Computed values

compound  space group  case  theory  remark  result
Ti3VAl2C2  P-3m1  Ta substituting for Ti (site 3 of 3), 16.7% Ta  r2SCAN  -  lattice constant a 3.010 Å; lattice constant c 27.22 Å; average nearest-neighbor distance at the 3-coordinate dopant site 2.170 Å; lattice volume change on a per-atom basis 0.507 %
ordered ZnS₀.₆Te₀.₄  Cm, No. 8  neutral Te-on-S antisite defect (Te(S)) (site 1 of 3), supercell size: 30 atoms, reference: pure elements  HSE06  -  E_form 0.73 eV
Y₄BiS₃  Cmmm, No. 65  -  optB88-vdW  -  near-Fermi-level density of states (DOS, window half-width ≈ 0.4 eV) 0.400 states/eV per atom
Co₂AlSi₂  P3̄m1, No. 164  In atom occupying an Al lattice site (In(Al)), substituted fraction x = 1/9  GAM  -  near-Fermi-level density of states (DOS, window half-width ≈ 0.4 eV) 0.351 states/eV per atom
LiTaCoAl  F-43m  -  HSE06  -  B0 171 GPa
MgLaY  I4mm, No. 107  -  LDA  -  near-Fermi-level density of states (DOS, window half-width ≈ 0.4 eV) 1.266 states/eV per atom
La₃Pt₂AuIn₃  P6̄2m, No. 189  -  HSE06  -  mean atomic volume 24.4 Å³/atom
BiInSb₂Te₆  Pm, No. 6  -  MGGAC  -  effective mass of electrons 0.24 m_e
YbSn₃(111) surface  Pm3̄m, No. 221  8.0 Å thick film  r2SCAN  -  E_vac − EF 3.84 eV
Hf₃TiMn₃Ir  Pmmm, No. 47  -  PBEsol  -  B0 189 GPa
Sr₂Cu₃Ga₄Ge  P4̄m2, No. 115  In atom occupying a Ge lattice site (In(Ge)), substituted fraction x = 1/4  WC  doubtful: it includes the strain energy of another functional's geometry  substitution energy 0.18 eV
K₂IrO₄  C2/m, No. 12  -  r2SCAN  -  lattice constant a 11.12 Å; lattice parameter b 3.157 Å; lattice constant c 6.600 Å; theoretical density 5.413 g/cm³; average nearest-neighbour interatomic distance 2.124 Å; lattice parameter β (conventional cell) 117.7 degrees